{"compound": "amorphous Al2O3 with 7.2×10¹⁴ OH/cm²", "system": "reaction O-[C4H12NSi]* + AlMe2(OiPr) → O-AlMe(OiPr)* + [C4H12NSi]Me (AlMe2(OiPr) = isopropoxodimethylaluminium) at a full inhibitor layer of bis(dimethylamino)dimethylsilane (bound by SiMe2(NMe2)2 + H* → SiC4H12N* + C2H7N; 1.8 per nm²), supercell area 1.11 nm², p_gas = 10 Pa", "method": "transition-state theory on optB88-vdW//r2SCAN+rVV10", "remark": "not checked against measurements; one patch of a glass that a learned potential made; the slab has a lower form; with estimated vibrations", "log10 of the rate constant from the adsorbed state in s⁻¹ at 250 °C": -13.1}
{"compound": "amorphous SiO2 with 4.1 OH per nm², carrying the product of O-H* + Mo(C6H6)2 → O-Mo(C6H6)(C6H6·H)*", "system": "reaction Mo(C6H6)(C6H6·H)* + H2 → Mo(C6H6·H)(H2)* + C6H6 (with further changes of bonds, with the co-reactant's H-H bond parted), 1.45 nm² cell, gas at 10 Pa", "method": "transition-state theory on optB88-vdW//r2SCAN+rVV10", "remark": "not checked against measurements; a lower path may exist; from a constrained structure, not a true saddle; one patch of a glass that a learned potential made; the precursor's own reaction is doubtful; the slab has a lower form; with estimated vibrations", "log10 of the rate constant from the adsorbed state in s⁻¹ at 250 °C": 0.8}
{"compound": "amorphous Si3N4 with surface densities of 4.3 NH2 and 4.3 NH per nm²", "system": "reaction [C2H2N3]* + MoCl5 → Cl* + [C2H2N3]MoCl4 at a full inhibitor layer of 1,2,4-triazole (bound by triazole + NH2* → C2H2N3* + NH3; 3.4 per nm²), less one molecule per cell,, supercell area 1.16 nm², p_gas = 10 Pa", "method": "transition-state theory on HSE06-D3(BJ)//r2SCAN+rVV10", "remark": "not checked against measurements; its edge-sharing tetrahedra may be unusually reactive; one patch of a glass that a learned potential made; the slab has a lower form; with estimated vibrations", "log10 of the rate constant from the adsorbed state in s⁻¹ at 400 °C": -2.2}
{"compound": "amorphous HfO2 with 6.7×10¹⁴ OH/cm²", "system": "reaction O-[C5H13O2Si]* + Ru(EtCp)2 → O-Ru(EtCp)* + [C5H13O2Si]EtCp* (Ru(EtCp)2 = bis(ethylcyclopentadienyl)ruthenium) at a full inhibitor layer of trimethoxy(propyl)silane (bound by Si(nPr)(OMe)3 + H* → SiC5H13O2* + CH4O; 2.5 per nm²), less one molecule per cell,, supercell area 1.19 nm², p_gas = 10 Pa", "method": "transition-state theory on HSE06-D3(BJ)//r2SCAN+rVV10", "remark": "not checked against measurements; from a constrained structure, not a true saddle; one patch of a glass that a learned potential made; with estimated vibrations", "log10 of the rate constant from the adsorbed state in s⁻¹ at 250 °C": -46.1}